We ran r²SCAN on HSE06 geometries on the V_O-N_O associate in hafnium oxide (HfO₂) in #29 (charge 0, spin 1/2, on the O site with 3 Hf at a mean 2.10 Å and the O site with 4 Hf at a mean 2.18 Å, about C1 symmetry, nucleus: Hf with 5 O at 2.03 to 2.24 Å and 1 N at 2.07 Å, 3.94 Å from the atom with the most spin) (remark: hardly checked against measurements for such a metal; the electron may be partly the host's own; the orbital term is left out, and may be large; the isotropic part lacks core polarization) and found that its isotropic hyperfine coupling constant of ¹⁷⁷Hf is 30.4 MHz and its b(¹⁷⁷Hf) in A∥ = a + 2b is 5.53 MHz.